First-principles data

When ordered Hf0.5Ti0.5W0.5Mo0.5Si2 [Pmm2] (1/1 superlattice) is calculated with GGA-PBE, the density of states within about 0.4 eV of the Fermi level is 0.456 states/eV per atom.
We ran GGA-PBE on Cr1 Mo2 N4 V1 [P-3m1] (1/1 superlattice) (remark: doubtful) and found that its density of states within about 0.4 eV of the Fermi level is 0.588 states/eV per atom.
When ZrNbCN [Pmm2] (2 + 2 superlattice) is calculated with WC, the density of states within about 0.4 eV of the Fermi level is 0.347 states/eV per atom.
When WMoRu6 [P-6m2] is calculated with r²SCAN, the density of states within about 0.4 eV of the Fermi level is 0.934 states/eV per atom.
We ran DFT-LDA on ordered Mo0.5W0.5Si2 [P4/mmm] (1/1 superlattice) and found that its density of states within about 0.4 eV of the Fermi level is 0.130 states/eV per atom.
We ran DFT-LDA on C1 Hf1 Mo2 N3 Ti1 [P3m1] (2/2 superlattice) (remark: doubtful) and found that its density of states within about 0.4 eV of the Fermi level is 0.632 states/eV per atom.
We ran DFT-LDA on Cu1 In1 Ni1 Sb1 [Pm] (1/1 superlattice) and found that its density of states within about 0.4 eV of the Fermi level is 0.405 states/eV per atom.
We ran GGA-PBEsol on WC-type NbN [P-6m2] and found that its density of states within about 0.4 eV of the Fermi level is 0.134 states/eV per atom.
When Ba2 Bi1 [I4/mmm] is calculated with SCAN, the density of states within about 0.4 eV of the Fermi level is 0.536 states/eV per atom.
We ran rev-vdW-DF2 on TiNbTa2Si8 [C222] (2 + 2 superlattice) and found that its density of states within about 0.4 eV of the Fermi level is 0.319 states/eV per atom.
When ordered PtS0.5Se0.5Te [P3m1] is calculated with PBE+D3(BJ), the density of states within about 0.4 eV of the Fermi level is 0.321 states/eV per atom.
We ran GGA-PBEsol on Ti2SiGe [Pmmm] and found that its density of states within about 0.4 eV of the Fermi level is 0.668 states/eV per atom.